Computed values

tricarbonyl(1,3-cyclohexadiene)ruthenium adsorbed on amorphous SiO2 with 4.1 F per nm², coverage 0.69 per nm², intact by r2SCAN+rVV10 (remark: one small patch, and a learned potential made the glass; the surface is metastable, as it has a lower form) -> d_min(H_ads···F_surf), nonbonded 2.25 Å, maximum adsorption-induced Ru–C bond length change 0.016 Å